r²SCAN run on Sn5TeSe5 (space group P-1), sulfur substitutional on selenium (S_{Se}) (site 1 of 3), 1/15 substitution (remark: doubtful: the cells may differ in a second way, such as a distortion that only some of them made, so their differences needn't come from the stated change) finished: density of states within about 0.4 eV of the Fermi energy = 0.341 states/eV per atom
HISS run on NbW3Mo2 (space group P4/mmm) finished: density of states within about 0.4 eV of the Fermi energy = 0.345 states/eV per atom
SOGGA run on CoNiGe4 (space group Fmmm), neutral germanium self-interstitial (Ge_{i}), 24 atoms per supercell finished: density of states within about 0.4 eV of the Fermi energy = 0.435 states/eV per atom
PBEsol run on Sc2Ru12P7 (space group P-6), selenium substitutional on phosphorus (Se_{P}) (7-fold site), 1/14 substitution finished: density of states within about 0.4 eV of the Fermi energy = 0.491 states/eV per atom
TASK run on Ta2Sn3SSe9 (space group P3m1) finished: density of states within about 0.4 eV of the Fermi energy = 0.267 states/eV per atom
vdW-DF-C09 run on Pd5AuIn3 (space group P6_3/mcm), neutral missing gold atom (v_{Au}), 36 atoms per supercell finished: density of states within about 0.4 eV of the Fermi energy = 0.354 states/eV per atom
r²SCAN run on Sr2AgCu3P4 (space group C222), nickel substitutional on copper (Ni_{Cu}) (5-fold site), 1/9 substitution finished: density of states within about 0.4 eV of the Fermi energy = 0.346 states/eV per atom
vdW-DF3-opt2 run on La3PdCu3 (space group Imm2), neutral missing copper atom (v_{Cu}) (next to 2 Cu), 35 atoms per supercell finished: density of states within about 0.4 eV of the Fermi energy = 0.873 states/eV per atom
r2SCAN+SOC run on Zr5CSb3 (space group P6_3/mcm), titanium substitutional on zirconium (Ti_{Zr}) (17-fold site), 1/20 substitution finished: density of states within about 0.4 eV of the Fermi energy = 0.522 states/eV per atom
r²SCAN run on Hf2PbC (space group P6_3/mmc), nitrogen substitutional on carbon (N_{C}), 1/8 substitution finished: density of states within about 0.4 eV of the Fermi energy = 0.371 states/eV per atom
r2SCAN+rVV10 run on Ti2V2W3 (space group R-3m), neutral Ti vacancy, 28-atom cell finished: density of states within about 0.4 eV of the Fermi energy = 1.167 states/eV per atom
r²SCAN run on TiPdGe (space group P31m), zirconium substitutional on titanium (Zr_{Ti}), 1/9 substitution finished: density of states within about 0.4 eV of the Fermi energy = 0.564 states/eV per atom
r²SCAN run on BaLaTi2O6 (space group P4/mmm) finished: density of states within about 0.4 eV of the Fermi energy = 0.278 states/eV per atom
optB88-vdW run on 2H-NbTe2 (space group P63/mmc), neutral Nb vacancy, 24-atom cell finished: density of states within about 0.4 eV of the Fermi energy = 0.656 states/eV per atom
r2SCAN-L run on In4Al2N5As (space group Cm), neutral missing indium atom (v_{In}) (site 1 of 4), 36 atoms per supercell finished: density of states within about 0.4 eV of the Fermi energy = 0.197 states/eV per atom
HSE06 run on TaNb12Sb3 (space group Pmmm) finished: density of states within about 0.4 eV of the Fermi energy = 0.533 states/eV per atom